1,3-cyclohexadiene adsorbed on Co(0001) (chd: 1,3-cyclohexadiene) was studied in detailed balance with unit sticking on r2SCAN+rVV10//rev-vdW-DF2 (remark: the same calculation in rev-vdW-DF2 missed its lab check on binding energies), where its log10 of the desorption rate constant in s⁻¹ (200 °C) equals -2.4, its log10 of the desorption rate constant in s⁻¹ (300 °C) equals 1.1 and its log10 of the desorption rate constant in s⁻¹ (400 °C) equals 3.6.
the aqueous cleavage of the Si-F bond of Si(OH)3-F by HO2⁻ (keeping its O-O bond) (1 M etchant, 3 more waters treated explicitly, associative channel) was studied in r2SCAN-D4/SMD//B3LYP-D4 (remark: this method missed its lab check), where its Gibbs energy of the reactant complex relative to the separated reactants (25 °C) equals -27.0 kJ/mol, its Gibbs energy of the first transition state relative to the separated reactants (Si-O forms, 25 °C) equals 3.6 kJ/mol, its Gibbs energy of the intermediate relative to the separated reactants (adduct, 25 °C) equals -22.4 kJ/mol, its Gibbs energy of the second transition state relative to the separated reactants (Si-F breaks, 25 °C) equals 6.3 kJ/mol and its Gibbs energy of the product complex relative to the separated reactants (25 °C) equals -23.6 kJ/mol.
the isolated neutral Na–Ag diatomic system (lowest electronic state found, classical scattering, repulsive part of the potential, vs. center-of-mass energy) was studied in scalar-relativistic ωB97M-V (remark: not checked against measurements), where its momentum-transfer cross section (at 100 eV) equals 3.53 Å², its momentum-transfer cross section (at 300 eV) equals 2.07 Å², its momentum-transfer cross section (at 1000 eV) equals 1.02 Å² and its momentum-transfer cross section (at 3000 eV) equals 0.482 Å².
Within ωB97M-V with measured sublimation enthalpies, the reaction Ru(MeCp)2(g) + 17/2 CH3OH(g) → Ru(s) + 17/2 CO(g) + 12 CH4(g) (remark: this method missed its lab check) is found to have a reaction enthalpy at 298 K of -2.93 eV.
Within transition-state theory on HSE06-D3(BJ)//r2SCAN+rVV10, the reaction Ru(tmm)(CO)3 → Ru(tmm)(CO)2* + CO (Ru(tmm)(CO)3 = tricarbonyl(trimethylenemethane)ruthenium) at a full inhibitor layer of bis(dimethylamino)dimethylsilane (bound by SiMe2(NMe2)2 + H* → SiC4H12N* + C2H7N; 2.0 per nm²), less one molecule per cell, on amorphous TiO₂ with 4.1 OH/nm² (1.46 nm² supercell, gas pressure 10 Pa) (remark: not checked against measurements; one patch of a glass that a learned potential made; with estimated vibrations) is found to have a log10 of the net rate per site in s⁻¹, ignoring competing reactions (150 °C) of -11.9, a log10 of the net rate per site in s⁻¹, ignoring competing reactions (250 °C) of -9.8 and a log10 of the net rate per site in s⁻¹, ignoring competing reactions (350 °C) of -8.4.
The ligand transfer F* + Al(CH3)3 → CH3* + AlF(CH3)2, which hands CH3 to a top Hf atom (originally bonded to 6 F) on a-HfF₄ (1.39 nm² surface cell) was studied in rev-vdW-DF2//r2SCAN+rVV10 (remark: not checked against measurements; one site of one small amorphous model), where its adsorption energy before reaction (negative if bound) equals -1.19 eV, its reaction energy (from the separated reactants to the separated products) equals 0.16 eV, its reaction energy (from the separated reactants to the adsorbed products, before desorption) equals -1.34 eV and its desorption energy of the gaseous product equals 1.49 eV.
Within HISS, O interstitial in low-density amorphous InGaZnO₄ (5.24 g/cm³) (Fermi level at the CBM, chemical potential set by ½O₂, site forming a peroxide-type O–O dimer in the 0 charge state, with In neighbors at 2.15 and 2.43 Å from one atom and 2.15 and 2.23 Å from the other) (remark: a learned potential made the glass; not checked against measurements, and a related check on crystals missed; one site in one model; includes a lasting rearrangement of the glass) is found to have a formation energy (charge -2) of -1.97 eV.
Within LAK on r2SCAN geometries, an O atom (bonded to 4 Zn; to 2 In and 3 Zn without the defect; 3.83 Å from the defect) at an O vacancy (charge 0; the missing O was bonded to 4 In; nearest metals In at 1.7 Å, In at 1.8 Å, In at 2.5 Å, Zn at 2.9 Å and In at 2.9 Å) in amorphous In-Zn oxide (In:Zn = 1:2) (remark: such values missed their lab check; a learned potential made the glass; includes a lasting rearrangement of the glass) is found to have a quadrupole coupling C_Q of ¹⁷O of 2.12 MHz.
Within LAK on r2SCAN geometries, a Zn atom (bonded to 4 O; 2.75 Å from the defect) at an O vacancy (charge 0; the missing O was bonded to 2 In and 1 Zn; nearest metals In at 1.3 Å, In at 2.2 Å, Zn at 2.8 Å, Ga at 3.2 Å and In at 3.5 Å) in amorphous In-Ga-Zn oxide (In:Ga:Zn = 3:1:1) (remark: such values missed their lab check; a learned potential made the glass; includes a lasting rearrangement of the glass) is found to have a quadrupole coupling C_Q of ⁶⁷Zn of -27.6 MHz.
the 180° domain wall on (21-30) in wurtzite Al0.704Sc0.296N (an IDB* with a kink every 2½ cells, whose step moves those kinks, one random arrangement of 216 sites) was studied in r2SCAN+rVV10, where its mean bond length of Al (inside a domain) equals 1.910 Å, its mean bond length of Sc (inside a domain) equals 2.070 Å, its mean bond length of Al (at the wall) equals 1.910 Å and its mean bond length of Sc (at the wall) equals 2.061 Å.
One impact of a neutral 15 eV Ar atom on MoS₂ monolayer (incident along the normal, aimed at a point 0.1 Å from the highest Mo atom, on a line that passes 1.77 Å from S at the top and 1.80 Å from S at the top, slab at 0 K, at the moment of the greatest force on the projectile) was studied in r2SCAN molecular dynamics (remark: one trajectory, not a mean), where its force on the projectile equals 14.5 eV/Å, its distance from the projectile to the nearest S atom equals 2.16 Å, its depth of the projectile (below the host's highest atom, negative above it) equals -0.98 Å and its kinetic energy of the projectile equals 4.66 eV.
Within a collision-limit estimate on ωB97M-V//PBE0-D3(BJ) with Lindemann falloff, the gas-phase reaction CH3CH2CH3 → CH3CHCH3 + H (remark: not checked against measurements) is found to have a log10 of an upper bound on the rate constant in s⁻¹ (300 °C, in 100 Pa of N2) of -19.6.